DFT results

We ran r²SCAN on Ga4HfTi2 [#139] and found that its worst-axis resistivity scaling figure of merit ρ0 × λ is 17.9 ×10⁻¹⁶ Ω m².

When Ga2Mg3Rh [#71] is calculated with r²SCAN, the worst-axis resistivity scaling figure of merit ρ0 × λ is 14.3 ×10⁻¹⁶ Ω m².

When BaGa2Sn6 [#123] is calculated with r²SCAN, the worst-axis resistivity scaling figure of merit ρ0 × λ is 19.0 ×10⁻¹⁶ Ω m².

When Ba2LaPt4Sn3 [#115] is calculated with r²SCAN, the worst-axis resistivity scaling figure of merit ρ0 × λ is 58.4 ×10⁻¹⁶ Ω m².